DFT results

At the transition-state theory on HSE06-D3(BJ)//r2SCAN+rVV10 level, the etch step (*Ge)GeH2Cl + HCl(g) → *GeH + GeH2Cl2(g) (HCl breaking the last Ge-Ge back bond) on Ge(111) with a single hydrogen atom chemisorbed on each first-layer germanium atom (cell area 1.25 nm²) (remark: r2SCAN+rVV10 missed its lab check on barriers) shows a log10(r/s⁻¹) for barrier crossing per vacant site from the gas at 1 Torr and 25 °C of -22.9, a log10(r/s⁻¹) for barrier crossing per vacant site from the gas at 1 Torr and 250 °C of -11.7, a log10(r/s⁻¹) for barrier crossing per vacant site from the gas at 1 Torr and 600 °C of -5.6, a log10(k/s⁻¹) for barrier crossing from the adsorbed state at 25 °C of -17.6, a log10(k/s⁻¹) for barrier crossing from the adsorbed state at 250 °C of -4.7 and a log10(k/s⁻¹) for barrier crossing from the adsorbed state at 600 °C of 2.1.
According to r2SCAN on HSE06 geometries, a Ge–Si defect pair (Ge_La–Si_La) in hexagonal lanthanum(III) oxide (P3̄m1, trigonal) (charge +1, spin 1/2, about C1 symmetry, nucleus: O with 1 Ge at 1.80 Å and 3 La at 2.51 to 2.72 Å, 1.8 Å from the atom with the most spin, mean of 2 alike) (remark: this charge is never the stable one; in a test radical the isotropic part was over 25% off the all-electron value) has a ¹⁷O isotropic hyperfine coupling constant of -43.6 MHz and a ¹⁷O anisotropic HFCC A_aniso (A∥ = A_iso + 2A_aniso) of -16.9 MHz.
According to RPBE//r2SCAN+rVV10, the etch step (*N)2(*NH)SiF + HF(g) + HF(g) → (*N)2SiF2···*NH2 + HF(g) (HF adding across the Si-N back bond (to *NH), with a second HF as the proton's relay) on amorphous Si₃N₄ surface with 4.3 F/nm² and 4.3 NH/nm² (at the reacting Si, whose initial neighbours F, N, N and N sit at 1.59, 1.69, 1.80 and 1.84 Å, lateral cell area 1.16 nm²) (remark: not checked against measurements; its edge-sharing tetrahedra may be unusually reactive; one patch of a glass that a learned potential made; one site of one small amorphous model; other bonds change too; the surface is metastable, as it has a lower form) has a ΣE(isolated products) − ΣE(isolated reactants) of -2.61 eV.
At the RPBE on r2SCAN geometries level, dissolved Os in Hf (P63/mmc) (remark: the same calculation in r2SCAN missed its lab check on differences between solutes) shows an activation energy for vacancy-mediated diffusion at equilibrium, referenced to the most stable site of 3.01 eV.
At the r2SCAN+rVV10 on rescaled r2SCAN geometries level, N migration by the interstitial mechanism in Ta2C (P-3m1) (remark: not checked against measurements) shows an Em in the (001) plane (w/o ZPE) of 2.60 eV and a diffusion barrier in the (001) plane with r2SCAN zero-point correction of 2.59 eV.
At the r2SCAN on PBEsol geometries level, randomly placed La vacancies in lanthanum disilicide (I4₁/amd, tetragonal) (c = 6.2/100 per lattice site, or 19% relative to La sites only) (remark: from only two cells) shows a Fermi-level DOS per atom of 0.39 states/(eV atom).
At the PBEsol on r2SCAN geometries level, dissolved Pd in diniobium nitride (P3̄1m, trigonal) (rich limits from the elemental reference phases or the onset of spontaneous vacancy formation, neglecting secondary compound phases) (remark: not checked against measurements; a lower, disordered structure isn't counted; this route is in doubt) shows an equilibrium interstitial diffusion activation energy Q in the Nb-rich limit, measured from its lowest-energy site of 3.96 eV and an equilibrium interstitial diffusion activation energy Q in the N-rich limit, measured from its lowest-energy site of 5.57 eV.
At the harmonic transition-state theory on RPBE//rev-vdW-DF2 level, the reaction Rh(EtCp)(cod)* → Rh(cyclo[C(CHCH3)CHCHCHCH])(cod)* + H* on Rh(211) precovered with 7.9 O per nm² (1.78 nm² cell, cod: 1,5-cyclooctadiene) (remark: the barrier may be too high, as the path starts above the reactants' lowest state; the surface itself rearranges; the layer rearranges into a higher form than its reference, and a lower one may exist; any barrier to entering the layer is left out; may be too fast, as any rise to the separated fragments isn't counted) shows a log10(reaction probability per collision from the gas) at 300 °C, site blocking by the layer ignored of -21.1.
At the PBEsol on HSE06 geometries level, Au substituting for In (Au_In) in indium(III) phosphide (charge +1, spin 3/2, about Td symmetry, nucleus: In with 4 P at 2.55 to 2.59 Å, 4.14 Å from the atom with the most spin, mean of 12 alike) (remark: the ground state is unsure; a mean over unlike nuclei or directions; not a gapped ground state in this method; the isotropic part lacks core polarization) shows a ¹¹⁵In isotropic hyperfine constant of -2.94 MHz and an anisotropic ¹¹⁵In hyperfine interaction constant b (A∥ = a + 2b) of 2.68 MHz.
According to PBE0-D3(BJ)//ωB97X-D3(BJ), the gas-phase protolysis TiCl3I + HI → TiCl2I2 + HCl (remark: the same calculation in ωB97M-V missed its lab check on transition metals' reaction enthalpies) has a 298 K reaction enthalpy of 7.4 kJ/mol.
According to PBEsol (partly with r2SCAN force constants) + T-matrix and Boltzmann transport, Co substituting for Ge (Co_Ge) in zinc-blende Ge₀.₅Si₀.₅ (ordered structure, neutral charge state with 1 unpaired electron, defect concentration 1×10²⁰ cm⁻³) (remark: the same calculation in r2SCAN missed its lab check; leaves out scattering by the defect's spin or reorientation; rough, as its electronic state depends on the k-points; the real, disordered material conducts heat much less well) has a mean rate of pure mass-difference scattering of phonons by defects at 0.5 THz of 0.00043 ns⁻¹, a mean rate of pure mass-difference scattering of phonons by defects at 1 THz of 0.0074 ns⁻¹, a mean rate of pure mass-difference scattering of phonons by defects at 1.5 THz of 0.044 ns⁻¹, a mean rate of pure mass-difference scattering of phonons by defects at 2 THz of 0.23 ns⁻¹, a mean rate of pure mass-difference scattering of phonons by defects at 3 THz of 3.4 ns⁻¹ and a mean rate of pure mass-difference scattering of phonons by defects at 4 THz of 4.9 ns⁻¹.
At the r2SCAN on HSE06 geometries level, F on O's site next to a vacancy of Mg in MgO (Fm-3m) (charge +1, spin 1, about Cs symmetry) (remark: HSE06, which gave the structure, may spread the hole too far) shows a spin population summed over all F atoms of 0.00 electrons, a spin population summed over all Mg atoms of -0.04 electrons and a spin population summed over all O atoms of 2.04 electrons.